DFT results

We ran r2SCAN+rVV10 on CsBiP2S6 [P2_1] and found that its elastic stiffness constant C46 is 1.6 GPa. We ran r2SCAN+rVV10 on Rb2AcPuTe4 [P2/m] and found that its energy offset ΔE to the next same-spin valence band is 0.00 eV. When Na3Y2ScSe6 [C2/m] is calculated with r2SCAN+rVV10, the atomic volume is 24 A^3/atom. When PbC2O4 [P-1] is calculated with r2SCAN+rVV10, the hole effective mass at 10° from [101] is 0.96 m_e, the hole effective mass at 19° from [1−1−1] is 2.0 m_e and the hole effective mass at 20° from [11−1] is 5.4 m_e.